Computed values

When interstitial O in amorphous In-Ga oxide (In:Ga = 1:2) is calculated with HSE06 (remark: a learned potential made the glass; not checked against measurements, and a related check on crystals missed), the SD of the (0/-2) CTL over sites is 0.19 eV and the standard deviation over sites of the (0/-2) transition level above the valence band maximum is 0.21 eV.